Calculated properties

We ran DFT-HSE06 on RbKAu2Te2 in #38 and found that its calculated Eg^dir is 2.81 eV.

When cubic Rb2GeF6 is calculated with DFT-HSE06, the calculated Eg^dir is 8.87 eV.

When NaLaTi2O6 in #155 is calculated with DFT-HSE06, the calculated Eg^dir is 3.73 eV and the mass density is 5.15 g/cm^3.

We ran DFT-HSE06 on LiB2O2N in #119 and found that its calculated Eg^dir is 6.91 eV.

We ran DFT-HSE06 on KZnP in P63/mmc and found that its calculated Eg^dir is 1.67 eV.

When NiCN2 in P63/mmc is calculated with r²SCAN+rVV10, the calculated Eg^dir is 1.94 eV.

When MgBeH4 in #20 is calculated with DFT-HSE06, the calculated Eg^dir is 6.38 eV, the mass density is 0.97 g/cm^3 and the ΔE vs. competing phases is 25 meV/atom.

We ran DFT-PBE on NaTlCr2O4 in #12 and found that its calculated Eg^dir is 0.28 eV.

When KCrO2 in I-42d is calculated with DFT-HSE06, the calculated Eg^dir is 1.97 eV.

When Ba9Hf7O21(OH)4 in #1 is calculated with DFT-HSE06, the calculated Eg^dir is 5.33 eV, the mass density is 7.57 g/cm^3 and the ΔE vs. competing phases is 25 meV/atom.

When Rb2KNaS4 in #5 is calculated with DFT-HSE06, the calculated Eg^dir is 3.16 eV.

When Cs4CoO2F3 in P4/nmm is calculated with DFT-r2SCAN, the calculated Eg^dir is 1.61 eV.

When BiCdWO4(AsO4) in #82 is calculated with DFT-HSE06, the calculated Eg^dir is 4.45 eV, the calculated Eg (with SOC) is 3.77 eV, the mass density is 7.82 g/cm^3 and the ΔE vs. competing phases is 32 meV/atom.

When CsGaTe2 in #15 is calculated with DFT-HSE06, the calculated Eg^dir is 2.38 eV.

We ran DFT-HSE06 on Tl2Hg2CdTe4 in #9 and found that its calculated Eg^dir is 1.08 eV.

We ran HSEsol on Li4PbSnS4 in #156 and found that its calculated Eg^dir is 1.45 eV, its mass density is 4.17 g/cm^3 and its ΔE vs. competing phases is 43 meV/atom.

We ran DFT-r2SCAN on Li2FeI4 in #111 and found that its calculated Eg^dir is 0.95 eV.

We ran DFT-r2SCAN on ThCu2As2 in #164 and found that its calculated Eg^dir is 0.81 eV.

When SiOS in #19 is calculated with DFT-HSE06, the calculated Eg^dir is 5.70 eV.

When KLiZnCl4 in P2 is calculated with r²SCANh, the calculated Eg^dir is 5.98 eV, the mass density is 2.27 g/cm^3 and the ΔE vs. competing phases is 9 meV/atom.

When Li6MgMoO6F2 in Immm is calculated with DFT-HSE06, the calculated Eg^dir is 3.80 eV.

Experiment gives Cu3ScS3 (trigonal, P-3) a band gap of 1.86 eV (thermal gap from conductivity). We ran DFT-HSE06 on Cu3ScS3 in #12 and found that its calculated Eg^dir is 1.53 eV.

We ran DFT-HSE06 on AlTiTaO6 in Cm and found that its calculated Eg^dir is 4.23 eV.

When NbVO4 in #19 is calculated with r²SCAN+rVV10, the calculated Eg^dir is 0.27 eV.